DFT results

Formula, Space group, Case, Functional, Result, observed
Cu, Fm-3m, +0.5% biaxial strain in the (110) plane, r²SCAN+D3(BJ), density of states N(E) averaged over approximately EF ± 0.2 eV 0.282 states/eV per atom; average Fermi velocity 11.46 10⁵ m/s; direction-averaged ωp 9.339 eV; directionally averaged resistivity–mean free path product 6.489 10⁻¹⁶ Ω m²; energy relative to the unstrained structure 0.580 meV per atom; average in-plane stress (tensile positive) 1.569 GPa, unstrained Cu (Fm-3m): plasma energy = 9.3 eV (bulk)
VHfWC3, P-3m1, -, r²SCAN+SOC, computed electronic band gap 0.00 eV, -